Crystal  Symmetry  System  Method  Remark  Result
antipolar orthorhombic (Pbca) HfO2 with Y on 6.25% of the cation sites and Nb on 6.25% of the cation sites  -  clamped to the polar phase's (001) plane at +2% biaxial strain, in its own lowest orientation, one quasi-random Hf28Y2Nb2O64 cell  r2SCAN+rVV10  not checked against measurements  shortest edge of the pseudocubic cell 4.927 Å; middle edge of the pseudocubic cell 5.131 Å; longest edge of the pseudocubic cell 5.345 Å
gaseous PHCl2  -  name: dichlorophosphine  binary-encounter-Bethe (BEB) theory on G0W0 levels//ωB97X-D3(BJ)  not checked against measurements  total electron-impact ionization cross section at 100 eV 10.1 Å²; total electron-impact ionization cross section at 200 eV 7.68 Å²; total electron-impact ionization cross section at 500 eV 4.33 Å²; total electron-impact ionization cross section at 1000 eV 2.58 Å²
rhombohedral BaTiO3  R3m  interstitial Fe  r2SCAN  a lower state may be missing  unpaired electrons (charge +4) 4; unpaired electrons (charge +3) 3; unpaired electrons (charge +2) 2; unpaired electrons (charge +1) 1; local moment on the Fe atom (charge +4, in its PAW sphere) 2.93 μB; local moment on the Fe atom (charge +3, in its PAW sphere) 2.58 μB
SiO2 model cluster Si(OH)3-OSi(OH)3 at the first transition state of its silicon–oxygen bond cleavage by H3PO4 in aqueous medium  -  2 further explicit waters, etchant at 1 mol/L, associative path; at this point: Si-O forms  B3LYP-D4/C-PCM  -  Si-O distance (bond to the leaving group) 1.640 Å; magnitude of the imaginary frequency 115 cm-1; Si-O distance (forming bond) 2.227 Å; angle between the forming bond and the bond to the leaving group 82 degrees